Crystal; Symmetry; Method; Result
Li5MgAu6; P2/m; DFT (r2SCAN); magnesium electric field gradient (EFG) asymmetry parameter 0.20
Li6IrO6; R-3; DFT (r2SCAN); "lithium electric field gradient (EFG) asymmetry parameter 0.50; zz component of the Ir electric-field-gradient tensor in its principal axis system 0.59 ×10²¹ V/m²; iridium electric field gradient (EFG) asymmetry parameter 0.00"
Pt2CoCr; I4/mmm, tetragonal; DFT (r2SCAN); cobalt electric field gradient (EFG) asymmetry parameter 0.87
PtPdBaSb2; I4/mmm, tetragonal; r²SCAN+rVV10; palladium electric field gradient (EFG) asymmetry parameter 0.25
AgRhIrO6; P-31c; DFT (r2SCAN); "silver electric field gradient (EFG) asymmetry parameter 0.20; zz component of the Ir electric-field-gradient tensor in its principal axis system 4.40 ×10²¹ V/m²; iridium electric field gradient (EFG) asymmetry parameter 0.29"
ZnPt8Rh2; C2/m, monoclinic; DFT (r2SCAN); rhodium electric field gradient (EFG) asymmetry parameter 0.10
OsRuEuP2; I-4m2, tetragonal; DFT (r2SCAN); phosphorus electric field gradient (EFG) asymmetry parameter 0.14
IrRb2Br2Cl4; I4/mmm, tetragonal; r²SCAN+rVV10; "rubidium electric field gradient (EFG) asymmetry parameter 0.00; zz component of the Ir electric-field-gradient tensor in its principal axis system 17.1 ×10²¹ V/m²; iridium electric field gradient (EFG) asymmetry parameter 0.00"